{"formula": "(100)-oriented Si slab with a 2×1 reconstruction and every dimer atom singly terminated by Br", "case": "one impact of a neutral 50 eV Ar atom, incident at 30° from the normal, on a line that passes 1.79 Å from Br 2.1 Å above the top and 1.40 Å from Si at the top, slab at 0 K, depths below the host's highest atom, negative above it", "xc": "r2SCAN molecular dynamics", "remark": "one trajectory, not a mean", "depth of the incident particle at 0.8 fs [Å]": -5.95, "depth of the incident particle at 5 fs [Å]": -5.39, "depth of the incident particle at 9.2 fs [Å]": -4.83, "depth of the incident particle at 13.4 fs [Å]": -4.27, "depth of the incident particle at 17.7 fs [Å]": -3.72, "depth of the incident particle at 22.2 fs [Å]": -3.21}
{"formula": "monoclinic HfO2(-111) after chlorination, with terminal and bridging Cl densities of 2.3 and 6.9 per nm²", "case": "one impact of a neutral 15 eV Ar atom, incident along the normal, aimed at a point 0.1 Å from the highest Hf atom, on a line that passes 0.10 Å from Hf at the top and 1.27 Å from O 1.5 Å below the top, slab at 0 K, depths below the host's highest atom, negative above it", "xc": "r2SCAN molecular dynamics", "remark": "one trajectory, not a mean", "depth of the incident particle at 54.8 fs [Å]": -1.93, "depth of the incident particle at 68.4 fs [Å]": -2.50, "depth of the incident particle at 81.9 fs [Å]": -3.13, "depth of the incident particle at 95.1 fs [Å]": -3.75, "depth of the incident particle at 108.2 fs [Å]": -4.38, "depth of the incident particle at 121.3 fs [Å]": -5.01}
{"formula": "TMS-capped α-cristobalite SiO2(101) with 2.4 nm⁻² OSi(CH3)3 and 2.4 nm⁻² OH", "case": "one impact of a neutral 25 eV Ar atom, perpendicular incidence, aimed 0.1 Å off the highest Si atom, path 0.87 Å from H (2.2 Å above the top) and 1.28 Å from C (1.2 Å above the top), substrate at 0 K, depths from the host's highest atom, positive downward, negative above", "xc": "r2SCAN molecular dynamics", "remark": "one trajectory, not a mean", "depth of the incident particle at 1.2 fs [Å]": -5.09, "depth of the incident particle at 7.1 fs [Å]": -4.44, "depth of the incident particle at 13 fs [Å]": -3.79, "depth of the incident particle at 19 fs [Å]": -3.16, "depth of the incident particle at 26 fs [Å]": -2.49, "depth of the incident particle at 33.1 fs [Å]": -1.89}